We ran WC on K₂PdH₆ in Fm3̄m and found that its effective mass of electrons is 0.59 m0.

We ran PBEsol on BeZn2SeTe2 in P63mc and found that its effective mass of electrons is 0.13 m0.

We ran LDA on Pb₂CdSSe₂ in P3̄m1 (remark: doubtful) and found that its effective mass of electrons is 0.12 m0.

We ran BEEF-vdW on Rb₂PbZnF₆ in Fm3̄m and found that its effective mass of electrons is 0.68 m0.

We ran HSE06 on AgZn₂GaS₄ in I4̄2m and found that its effective mass of electrons is 0.19 m0.

When Rb₆OTe₂ in Fm3̄m is calculated with HSE06, the effective mass of electrons is 0.30 m0.

We ran r²SCAN on Na₂GaF₅ in P4/mmm and found that its effective mass of electrons is 0.58 m0.

When half-Heusler TaFeSb in F4̄3m is calculated with MS1, the effective mass of electrons is 0.33 m0.

We ran r²SCAN+D3(BJ) on AlYO3 in P21/m and found that its effective mass of electrons is 0.50 m0.

When ZnAgVO₄ in I4̄ is calculated with HSE06, the effective mass of electrons is 1.08 m0.

When NaAg₃Sr₂S₄ in Cm is calculated with r²SCAN, the effective mass of electrons is 0.23 m0.

When Rb₃KSe₂ in P4̄m2 is calculated with TASK, the effective mass of electrons is 0.41 m0.

When Zn2SeCl2 in P-3m1 is calculated with rVV10, the effective mass of electrons is 0.26 m0.

We ran PBEsol on Sr₃SSe₂ in P3̄m1 and found that its effective mass of electrons is 0.38 m0.

We ran PBEsol on Ga2BP3 in P3m1 and found that its effective mass of electrons is 0.38 m0.

We ran PBEsol on CsAgSi₂ in P4₂/mmc and found that its effective mass of electrons is 0.23 m0.

When Na₂LiSe₃ in Cm is calculated with r²SCAN, the effective mass of electrons is 0.54 m0.

We ran MGGAC on Mg2Zn4S2TeSe3 in C2 and found that its effective mass of electrons is 0.23 m0.

When Mg₂Hg₄Se₃S₃ in P1 is calculated with rSCAN, the effective mass of electrons is 0.09 m0.

We ran PBEsol on AuZn₂AlTe₄ in I4̄2m and found that its effective mass of electrons is 0.06 m0.

We ran r²SCAN on CdZn₃TeS₃ in Amm2 and found that its effective mass of electrons is 0.16 m0.

When Pb2Cd2S3Te in R3m is calculated with r²SCAN, the effective mass of electrons is 0.75 m0.

When BaCdCO₃F₂ in P6₃/m is calculated with LDA, the effective mass of electrons is 0.51 m0.

When Cd4SSe2Te in Pmm2 is calculated with r²SCAN, the effective mass of electrons is 0.10 m0.

We ran PBEsol+D3(BJ) on MgCd₂Cl₆ in C2/m and found that its effective mass of electrons is 0.78 m0.

When Cd₂Pb₂SeTe₃ in R3m is calculated with PBEsol, the effective mass of electrons is 0.56 m0.

We ran PBEsol on AgSc₃As₂Se₂ in P4̄m2 and found that its effective mass of electrons is 1.33 m0.

We ran r²SCAN+D3(BJ) on MgGeP₂O₈ in C2/m and found that its effective mass of electrons is 0.58 m0.

When GeScSbSe in P3m1 is calculated with rVV10 (remark: doubtful: the gap is so narrow that the bands may be inverted), the effective mass of electrons is 1.28 m0.

We ran r²SCAN on CaAl₂S₄ in P4̄2m and found that its effective mass of electrons is 0.35 m0.

When PtSnS₂Se in C2/m is calculated with optB88-vdW, the effective mass of electrons is 0.36 m0.

When FrK₃Cl₄ in Cmmm is calculated with r²SCAN, the effective mass of electrons is 0.43 m0.